Computed values

interstitial H in amorphous In-Ga-Zn oxide (In:Ga:Zn = 1:4:1), 174-atom sample no. 7 | HISS + transition-state theory with r2SCAN prefactors (remark: a learned potential made the glass; the activation energy is too high, to judge by measurements) | activation energy of the defect's diffusivity (charge +1, 100 to 400 °C) 1.40 eV | log10 of the diffusivity's Arrhenius prefactor in cm²/s (charge +1, 100 to 400 °C) -1.9
Rb1 Te6 in #15, DFT-r2SCAN optimised structure, b0 < a0 < c0 | HSE06 (remark: without dispersion, so weakly bound layers or chains may lie too far apart) | product ρλ of resistivity and mean free path (constant mean free path, from the conductivity's mean over directions) 40.7 ×10⁻¹⁶ Ω m²
amorphous SiO2 with 4.1 OH per nm², carrying the product of O-H* + Ru(EtCp)(dmpd) → O-Ru(EtCp)* + Hdmpd, reaction Ru(EtCp)* + H2 → RuH(EtCp)* + H* (with that H on an atom that held the fragment), 1.45 nm² slab cell, gas phase at 10 Pa | transition-state theory on optB88-vdW//r2SCAN+rVV10 (remark: not checked against measurements; one patch of a glass that a learned potential made; the precursor's own reaction is doubtful; the reference surface isn't in its lowest form; the reference surface relaxed to a lower form; the slab has a lower form) | log10 of the rate constant of the reaction from the adsorbed state in s⁻¹ (250 °C) 4.4
perovskite SrTiO3:Zr (1 Zr_Ti per 4 f.u.), (110) film, +2% biaxial strain, space group P1, pseudocubic axes with a ≤ b, single domain, T = 0 K, constant strain | GGA-PBEsol (remark: the same calculation in r2SCAN+rVV10 missed its lab check; for one orientation of the dopants; seems to include a switch that may be irreversible; the cell is polar, so this may be a frozen ferroelectric's response; r2SCAN+rVV10 missed a lab check of how strain shifts anatase's soft mode; omits the quantum motion that keeps real SrTiO3 non-polar) | polarization induced by 1 MV/cm (normal to the film, in the softer sense) 20.33 μC/cm² | energy density stored at 1 MV/cm (normal to the film, in the softer sense) 7.88 J/cm³
gaseous Mo(C2H4)(CO)2, name: dicarbonyl(ethylene)molybdenum | ωB97M-V//ωB97X-D3(BJ) (remark: not checked against measurements; a ground state's spin is unsure) | adiabatic ionization energy 6.99 eV
appearance of I⁺ from gaseous SiFClI2 under electron impact (co-products: SiFClI + 2 e⁻) | r2SCAN-D4//ωB97X-D3(BJ) (remark: not checked against measurements) | thermochemical threshold energy at 0 K 13.36 eV
CH3NHCHCH2 on the (111) surface of nickel | detailed balance with unit sticking on r2SCAN+rVV10//rev-vdW-DF2 (remark: the same calculation in rev-vdW-DF2 missed its lab check on binding energies) | log10 of the desorption rate constant in s⁻¹ (200 °C) 0.5 | log10 of the desorption rate constant in s⁻¹ (300 °C) 3.5 | log10 of the desorption rate constant in s⁻¹ (400 °C) 5.6
wurtzite Ga0.75Sc0.25N with Lu on 8.33% of the cation sites, stress-free, one quasi-random Ga32Sc12Lu4N48 cell | HSE06 (remark: not checked against measurements) | lattice constant a 3.323 Å | lattice constant c 5.209 Å
reaction TiCpCl3* + SiH3* → TiCpCl2* + SiH3Cl* on Si-terminated C54-TiSi2(111) | optB88-vdW//rev-vdW-DF2 (remark: this method puts whole depositions too far uphill; a pose with a barely broken bond is lower) | reaction energy (each species adsorbed separately) 0.07 eV
pristine Cu(111), reaction Hf(NO3)4 → HfN4O12* (with its ring open) at a full inhibitor layer of aniline (bound by aniline → C6H6N* + ½ H2; 5.4 per nm²), 1.48 nm² slab cell, gas phase at 10 Pa | transition-state theory on rev-vdW-DF2//r2SCAN+rVV10 (remark: not checked against measurements; a surface atom is drawn up, over an unknown barrier; an unconfirmed saddle; its electronic state is in doubt; the product can fall back, so it assumes a further step that takes 1 s; with estimated vibrations) | log10 of the net rate per site in s⁻¹, ignoring competing reactions (150 °C) -15.5 | log10 of the net rate per site in s⁻¹, ignoring competing reactions (250 °C) -15.2 | log10 of the net rate per site in s⁻¹, ignoring competing reactions (350 °C) -15.0
gaseous Ta(CF3)Cl4⁻, doublet, anion of: tetrachloro(trifluoromethyl)tantalum | ωB97X-D3(BJ) | zero-point energy 0.473 eV
gas-phase dissociation Al(hfac) → Al + hfac, hfac: hexafluoroacetylacetonato | B2GP-PLYP-D3(BJ)//ωB97X-D3(BJ) (remark: not checked against measurements) | bond dissociation energy at 0 K 5.42 eV
H-atom loss on electron ionization of gaseous As(O)H (products: AsO⁺ + H + 2 e⁻) | ωB97M-V//ωB97X-D3(BJ) (remark: not checked against measurements) | thermochemical threshold energy at 0 K 10.81 eV
a-InGaZnO4 (low density, 5.53 g/cc), H that isn't a hydroxyl's at an O vacancy holding one H (charge 0; with one electron trapped on metals) | HSE06 on r2SCAN geometries (remark: not checked against measurements; a learned potential made the glass; such forms are almost never the stable ones; some sites may ionize in a larger cell) | isotropic ¹H hyperfine coupling (mean over 16 sites) 47 MHz | isotropic ¹H hyperfine coupling (lowest of 16 sites) 4 MHz | isotropic ¹H hyperfine coupling (highest of 16 sites) 190 MHz | scatter (1σ) of the isotropic ¹H hyperfine coupling (over 16 sites) 47 MHz | isotropic ¹H hyperfine coupling (mean over the 3 sites where it's bonded to 1 Ga) 15 MHz | isotropic ¹H hyperfine coupling (mean over the 5 sites where it's bonded to 1 In and 1 Ga) 32 MHz
gaseous Mo(NtBu)F2, name: (tert-butylimido)difluoromolybdenum | ωB97X-D3(BJ) | Mo-N distance 1.694 Å | Mo-F distance (center to ligand) 1.897 Å | F-Mo-F angle 122 degrees | F-Mo-N angle 119 degrees
Sc-substituted GaN in the layered hexagonal phase, kept flat, with Sc at 33.3% cation-site occupancy, epitaxially strained to the (0001) plane of the wurtzite phase at +2% biaxial strain, single Ga32Sc16N48 SQS | r2SCAN+rVV10 | volume per cation site 22.99 Å³ | c/a ratio 1.393 | mean in-plane stress (positive if tensile) -10.2 GPa